First-principles data

formula & space group & method & result & lab value \\
\hline
RbGeCl$_{3}$ & R3c, no. 161 & rev-vdW-DF2 & mass per unit volume 2.98 g/cc; energy relative to the most stable decomposition products 14 meV atom⁻¹ & - \\
cobalt manganese iron oxide CoMnFeO$_{4}$ & C2/c, no. 15 & r2SCAN+U & mass per unit volume 5.22 g/cc; energy relative to the most stable decomposition products 12 meV atom⁻¹ & - \\
Na$_{2}$Ge$_{3}$P$_{3}$ & C2/m, no. 12 & r²SCAN & mass per unit volume 3.28 g/cc; energy relative to the most stable decomposition products -21 meV atom⁻¹; cohesive energy 3.32 eV per atom & - \\
Nb$_{2}$CCl$_{2}$ MXene & P-3m1, no. 164 & r2SCAN+rVV10 & mass per unit volume 5.24 g/cc; energy relative to the most stable decomposition products -20 meV atom⁻¹; cohesive energy 6.03 eV per atom; electronic density of states at the Fermi level N(E$_{F}$) 0.31 per eV per atom & - \\
V2WMo6Zn & R-3m & GGA-PBE & mass per unit volume 10.12 g/cc; energy relative to the most stable decomposition products 90 meV atom⁻¹; cohesive energy 5.80 eV per atom; electronic density of states at the Fermi level N(E$_{F}$) 0.63 per eV per atom & - \\
Rb2Ge5S11 & P1 & r2SCAN+rVV10 & mass per unit volume 3.34 g/cc; energy relative to the most stable decomposition products 6 meV atom⁻¹; cohesive energy 3.75 eV per atom & - \\
lithium iron phosphide Li$_{5}$Fe$_{6}$P$_{6}$ & Cmm2, no. 35 & GGA-PBEsol & mass per unit volume 3.99 g/cc; electronic density of states at the Fermi level N(E$_{F}$) 0.57 per eV per atom & - \\
iron oxide FeO$_{2}$ & P4$_{2}$/mnm, no. 136 & r2SCAN+U & mass per unit volume 4.81 g/cc & - \\
V$_{4}$Sb$_{2}$H & I4/mmm, no. 139 & GGA-PBEsol & mass per unit volume 7.46 g/cc; electronic density of states at the Fermi level N(E$_{F}$) 0.65 per eV per atom & - \\
Ge2N2ICl & Pc & rev-vdW-DF2 & mass per unit volume 4.18 g/cc; energy relative to the most stable decomposition products 45 meV atom⁻¹ & - \\
Ac2CuTl & P4/mmm & GGA-PBEsol & mass per unit volume 10.18 g/cc; electronic density of states at the Fermi level N(E$_{F}$) 1.14 per eV per atom & - \\
FeAl intermetallic & P4/mmm, no. 123 & r²SCAN & mass per unit volume 5.45 g/cc; cohesive energy 4.33 eV per atom; electronic density of states at the Fermi level N(E$_{F}$) 0.501 per eV per atom & FeAl (Pm-3m): density 5.56 g/cm³ \\
GdYSc$_{4}$Al$_{4}$ intermetallic & P-42$_{1}$m, no. 113 & r²SCAN & mass per unit volume 3.90 g/cc; energy relative to the most stable decomposition products 35 meV atom⁻¹; cohesive energy 4.24 eV per atom; electronic density of states at the Fermi level N(E$_{F}$) 0.58 per eV per atom & - \\
barium magnesium silicide BaMgSi & P4/nmm, no. 129 & GGA-PBE & mass per unit volume 3.70 g/cc; cohesive energy 3.05 eV per atom; electronic density of states at the Fermi level N(E$_{F}$) 0.10 per eV per atom & density 3.81 g/cm³ (anti-PbFCl type, directly measured density) \\
sodium chloride NaCl$_{3}$ & R-3m, no. 166 & r²SCAN & mass per unit volume 1.86 g/cc; energy relative to the most stable decomposition products 59 meV atom⁻¹; cohesive energy 2.29 eV per atom & - \\
zinc manganese iron oxide ZnMn$_{4}$Fe$_{2}$O$_{7}$ & C2/m, no. 12 & r2SCAN+U & mass per unit volume 5.71 g/cc; energy relative to the most stable decomposition products 39 meV atom⁻¹ & - \\
N$_{2}$S$_{7}$O$_{5}$ & P1, no. 1 & r2SCAN+D4 & mass per unit volume 2.06 g/cc & - \\
BaPtH6 & R-3m & r²SCAN & mass per unit volume 5.88 g/cc; energy relative to the most stable decomposition products -59 meV atom⁻¹; cohesive energy 3.27 eV per atom & - \\
rubidium iron palladium fluoride RbFePdF$_{6}$ & F-43m, no. 216 & r2SCAN+U & mass per unit volume 4.33 g/cc; energy relative to the most stable decomposition products 11 meV atom⁻¹ & - \\
Ta2Rh5Sn & P4/mmm & GGA-PBE & mass per unit volume 13.22 g/cc; energy relative to the most stable decomposition products 134 meV atom⁻¹; cohesive energy 6.43 eV per atom; electronic density of states at the Fermi level N(E$_{F}$) 0.86 per eV per atom & - \\
RaSrTe4 & I422 & r2SCAN+rVV10 & mass per unit volume 5.97 g/cc; energy relative to the most stable decomposition products 61 meV atom⁻¹; cohesive energy 3.59 eV per atom & - \\
TlBiO$_{2}$Cl$_{2}$ & Pmmn, no. 59 & r²SCAN & mass per unit volume 6.91 g/cc; energy relative to the most stable decomposition products 13 meV atom⁻¹; cohesive energy 3.22 eV per atom & - \\
antiperovskite Co$_{4}$N & - & r²SCAN & mass per unit volume 8.16 g/cc; energy relative to the most stable decomposition products 94 meV atom⁻¹; cohesive energy 4.65 eV per atom; electronic density of states at the Fermi level N(E$_{F}$) 0.98 per eV per atom & - \\
rhodium telluride Rh$_{3}$Te$_{2}$ & Cmcm, no. 63 & GGA-PBE & mass per unit volume 10.18 g/cc; energy relative to the most stable decomposition products 22 meV atom⁻¹; cohesive energy 4.64 eV per atom; electronic density of states at the Fermi level N(E$_{F}$) 0.70 per eV per atom & - \\